B3LYP-D4/C-PCM with no outer waters run on aqueous [NiCl3(OH)(H2O)]²⁻, distorted trigonal bipyramidal, triplet (remark: a species may have a lower form) finished: shortest bond length from Ni to Cl = 2.371 Å, longest bond length from Ni to Cl = 2.429 Å, bond length from Ni to hydroxide = 1.953 Å, bond length from Ni to water = 2.284 Å